Ba4ZnIn2 (I4/mmm) by r2SCAN -> electron occupation of the 5p subshell per indium atom 3.1, band center ε_5p − EF of occupied In states -0.79 eV
Gd2AlGe2 (C2/c) by r2SCAN -> electron occupation of the 4s subshell per germanium atom 1.3, band center ε_4s − EF of occupied Ge states -8.79 eV, electron occupation of the 4p subshell per germanium atom 2.9, band center ε_4p − EF of occupied Ge states -2.93 eV
orthorhombic BaNdSn2S6 (Pmc2_1) by r2SCAN -> electron occupation of the 3p subshell per sulfur atom 4.8, occupied S 3p band centre relative to the VBM -2.40 eV
RbLaO2 (P63/mmc) by r2SCAN -> electron occupation of the 2p subshell per oxygen atom 4.9, occupied O 2p band centre relative to the VBM -0.88 eV
triclinic C15H12BrN3O (P-1) by r²SCAN+rVV10 -> electron occupation of the 2p subshell per carbon atom 2.8, occupied C 2p band centre relative to the VBM -4.93 eV, electron occupation of the 1s subshell per hydrogen atom 0.7, occupied H 1s band centre relative to the VBM -5.66 eV, electron occupation of the 2p subshell per oxygen atom 4.6, occupied O 2p band centre relative to the VBM -3.45 eV
monoclinic Ca2CrVO7 (Cm) by r²SCAN+U -> electron occupation of the 3d subshell per chromium atom 3.9, occupied Cr 3d band centre relative to the VBM -4.85 eV, electron occupation of the 3d subshell per vanadium atom 2.9, occupied V 3d band centre relative to the VBM -4.68 eV, electron occupation of the 2p subshell per oxygen atom 4.9, occupied O 2p band centre relative to the VBM -3.70 eV
monoclinic CsZnCl3 (C2/m) by r²SCAN+rVV10 -> electron occupation of the 5p subshell per cesium atom 6.0, occupied Cs 5p band centre relative to the VBM -5.90 eV, electron occupation of the 3d subshell per zinc atom 10, occupied Zn 3d band centre relative to the VBM -4.87 eV, electron occupation of the 3p subshell per chlorine atom 5.7, occupied Cl 3p band centre relative to the VBM -1.20 eV
K3VCl6 (P21/c) by r²SCAN+U+rVV10 -> electron occupation of the 3p subshell per potassium atom 6.0, occupied K 3p band centre relative to the VBM -12.04 eV, electron occupation of the 3d subshell per vanadium atom 3.3, occupied V 3d band centre relative to the VBM -1.80 eV, electron occupation of the 3p subshell per chlorine atom 5.6, occupied Cl 3p band centre relative to the VBM -2.07 eV
Ba2HgO2At2 (C2/m) by r²SCAN+rVV10 -> electron occupation of the 6p subshell per astatine atom 5.7, occupied At 6p band centre relative to the VBM -1.24 eV
monoclinic Ce3AsS5Cl2 (Cc) by r2SCAN -> electron occupation of the 5d subshell per cerium atom 1.6, electron occupation of the 4f subshell per cerium atom 1.2, occupied Ce 4f band centre relative to the VBM -0.30 eV, electron occupation of the 4s subshell per arsenic atom 1.7, occupied As 4s band centre relative to the VBM -11.46 eV, electron occupation of the 4p subshell per arsenic atom 2.7
rhombohedral LaMg2Zn2Ga2 (R-3m) by r2SCAN -> electron occupation of the 4s subshell per gallium atom 1.4, band center ε_4s − EF of occupied Ga states -6.71 eV, electron occupation of the 4p subshell per gallium atom 3.4, band center ε_4p − EF of occupied Ga states -2.40 eV
monoclinic Ca3La2UP6 (C2/m) by r²SCAN+rVV10 -> electron occupation of the 3p subshell per phosphorus atom 4.1, occupied P 3p band centre relative to the VBM -1.35 eV